- Zr3SSe5 (P3m1), -1% biaxial strain in the (0001) plane: HSE06+D3(BJ) (remark: without LO-TO splitting) highest-frequency Γ mode without LO–TO splitting 340 cm-1
- SnFBr (C2/m), at 6 GPa: LDA (remark: without LO-TO splitting) highest-frequency Γ mode without LO–TO splitting 280 cm-1
- Ba₂CaS₃ (P3̄m1, no. 164): r2SCAN (remark: without LO-TO splitting) highest-frequency Γ mode without LO–TO splitting 273 cm-1
- CaLaRu₂Sn₂ (P4mm, no. 99), under biaxial strain of +3% in the (001) plane: r2SCAN (remark: without LO-TO splitting) highest-frequency Γ mode without LO–TO splitting 192 cm-1
- CaNb₂O₅ (Pmmn, no. 59): PBEsol (remark: without LO-TO splitting) highest-frequency Γ mode without LO–TO splitting 812 cm-1
- In₂GaAl₃As₆ (P4̄m2, no. 115): r2SCAN (remark: without LO-TO splitting) highest-frequency Γ mode without LO–TO splitting 377 cm-1
- CdHfN2 (I41/amd), on the lattice of MgHfN2: PET-OMat-S (machine-learned potential) (remark: without LO-TO splitting) highest-frequency Γ mode without LO–TO splitting 602 cm-1
- GaClBrI (P2₁/m, no. 11): PET-MAD-S 1.6+D3(BJ) (machine-learned potential) (remark: without LO-TO splitting) highest-frequency Γ mode without LO–TO splitting 409 cm-1
- Ga₄NP₂As (I4̄2m, no. 121), +3.6% shear deformation between [110] and [001]: GFN1-xTB (tight binding) (remark: without LO-TO splitting) highest-frequency Γ mode without LO–TO splitting 368 cm-1
- Pd₉AlIn₂ (Immm, no. 71), under biaxial strain of +2.4% in the (001) plane: PBEsol (remark: without LO-TO splitting) highest-frequency Γ mode without LO–TO splitting 247 cm-1
- ordered In₀.₅Al₀.₅P₀.₅As₀.₅ (R3m, no. 160), under biaxial strain of -1% in the (0001) plane: PBEsol (remark: without LO-TO splitting) highest-frequency Γ mode without LO–TO splitting 416 cm-1
- La3CoSb (Pm-3m): PBEsol (remark: without LO-TO splitting) highest-frequency Γ mode without LO–TO splitting 142 cm-1
- Li₂AgZn (P4/mmm, no. 123), at 6 GPa: PET-OMat-S (machine-learned potential) (remark: without LO-TO splitting) highest-frequency Γ mode without LO–TO splitting 422 cm-1
- AlIn₂N₃ (Imm2, no. 44): PET-OMAD-S (machine-learned potential) (remark: without LO-TO splitting) highest-frequency Γ mode without LO–TO splitting 667 cm-1
- VPd₇ (I4/mmm, no. 139), uniaxially strained by -1% along [110]: r2SCAN (remark: without LO-TO splitting) highest-frequency Γ mode without LO–TO splitting 227 cm-1
- SrPbV₂O₈ (P3̄, no. 147), keeping the SrGeV₂O₈ lattice: r2SCAN (remark: without LO-TO splitting) highest-frequency Γ mode without LO–TO splitting 997 cm-1
- TiCu2Al (Fm-3m), +3% uniaxial strain along [110]: HISS (remark: without LO-TO splitting) highest-frequency Γ mode without LO–TO splitting 315 cm-1
- Cu2Co2PtNi (P4/mmm), -1% biaxial strain in the (001) plane: r2SCAN (remark: without LO-TO splitting) highest-frequency Γ mode without LO–TO splitting 274 cm-1
- Mg₂Zn₃Al (R3̄m, no. 166): PET-MAD-S 1.6 (machine-learned potential) (remark: without LO-TO splitting) highest-frequency Γ mode without LO–TO splitting 359 cm-1
- YTeBr (P4/nmm, no. 129): r2SCAN (remark: without LO-TO splitting) highest-frequency Γ mode without LO–TO splitting 193 cm-1
- CaZr2TeO8 (Cmmm), +1.5% biaxial strain in the (001) plane: SevenNet-l3i5+D3(BJ) (machine-learned potential) (remark: without LO-TO splitting) highest-frequency Γ mode without LO–TO splitting 748 cm-1
- Zn₂ZrN₂ (P3̄m1, no. 164): SG4 (remark: without LO-TO splitting) highest-frequency Γ mode without LO–TO splitting 513 cm-1
- tantalum pentoxide (C2/m, no. 12), at 3 GPa: r2SCAN (remark: without LO-TO splitting) highest-frequency Γ mode without LO–TO splitting 997 cm-1
- MgAu2Se4 (I41/a): r2SCAN (remark: without LO-TO splitting) highest-frequency Γ mode without LO–TO splitting 243 cm-1